First-principles data

crystal, space group, case, functional, mean initial-state O 1s core-level binding energy [eV], maximum O 1s BE difference between sites (initial-state estimate) [eV]
BiAl(BO3)2, "R-3, No. 148", element: O, "r2SCAN, initial state alone", 526.97, 0.00
fergusonite YNbO4, "C2/c, No. 15", element: O, "r2SCAN, initial state alone", 526.40, 0.03
BaLa7Mg5Nb3O24, "P1, No. 1", element: O, "r2SCAN, initial state alone", 526.45, 1.17
apatite-type Ba5V3O12F, -, element: O, "r2SCAN, initial state alone", 526.13, 0.08
2H-CuScO2, "P63/mmc, No. 194", element: O, "r2SCAN, initial state alone", 528.24, 0.00
Cs2CO3, "P21/c, No. 14", element: O, "r2SCAN, initial state alone", 527.04, 0.02